formula  space group  system  functional  remark  result  experiment
Al1 As6 Ga5  P31m, No. 157  -  GGA-PBEsol  -  calculated E_g^dir 0.584 eV  -
Fr1 Se2 Y1  R-3m, No. 166  +0.8% uniaxial strain along [11-20]  ωB97X  -  calculated E_g^dir 7.117 eV  -
N4 Zr3  R-3m, No. 166  -  LAK  -  calculated E_g^dir 1.623 eV  N4 Zr3 (cubic Th3P4 type, I-43d): band gap 1.6 eV (direct; spectroscopy combined with theory, soft X-ray spectroscopy)
Hg4 Mg1 Se2 Te3  I-4m2, No. 119  -  HSE06 hybrid DFT  -  calculated E_g^dir 0.395 eV; hole effective mass m_h* harmonically averaged over directions 0.110 m0  -
Bi2 Mg1 Te4  R-3m, No. 166  +2.4% shear strain between [0001] and [1-100]  HSE06+D3(BJ)  -  calculated E_g^dir 0.969 eV; strain energy 1.924 meV/atom; shear stress component 0.863 GPa  -
Mg2Zn3S3Te2  R3m  +2% uniaxial strain along [1-100], other dimensions held  CAM-B3LYP  doubtful: the k-mesh, or the interpolation on it, may be too coarse  calculated E_g^dir 4.793 eV  -
Sc4GeO8  C2/m  -  HSE06 hybrid DFT  -  calculated E_g^dir 5.386 eV  -
Cd1 Mg1 S2 Se2 Zn2  C2, No. 5  -0.75% biaxial strain in the (001) plane  HSE06 hybrid DFT  -  calculated E_g^dir 2.744 eV; strain energy 0.701 meV/atom; average in-plane normal stress (+ tensile, − compressive) -0.638 GPa  -
Ba2 Be1 N2  I4/mmm, No. 139  +1.5% uniaxial strain along [100], other dimensions held  DD-RSH-CAM+SOC  -  calculated E_g^dir 2.119 eV  -
Cd1 Mg1 Te3 Zn1  P6_3mc, No. 186  -  HSE06 hybrid DFT  -  calculated E_g^dir 1.910 eV  -
Au2 Cu1 P1 S4  I-4, No. 82  -  DD-RSH-CAM  -  calculated E_g^dir 1.705 eV  -
Br1 Ca3 I2 P1  Pm, No. 6  on the lattice of Cd3PBrI2  HSE06 hybrid DFT  -  calculated E_g^dir 2.838 eV  -